DFT results

LaRuGeN (space group P4/nmm); PET-OMat-S (machine-learned potential); frequency of the lowest Γ-point optical mode (negative values denote imaginary frequencies) 58.04 1/cm
CuAu2In (space group #123); PET-OMat-S (machine-learned potential); frequency of the lowest Γ-point optical mode (negative values denote imaginary frequencies) 32.50 1/cm
AgBi3O6 (space group #10); MACE-MPA-0 (machine-learned potential); frequency of the lowest Γ-point optical mode (negative values denote imaginary frequencies) 50.27 1/cm
Ba2MgPd (space group #160); GGA-PBEsol; frequency of the lowest Γ-point optical mode (negative values denote imaginary frequencies) 48.49 1/cm; phonon-limited basal-plane resistivity at 300 K 48.36 micro-ohm cm; e-ph resistivity at 300 K (I ∥ c) 56.54 micro-ohm cm; EPC constant λ 0.263; electron mean free path at 300 K 8.377 nm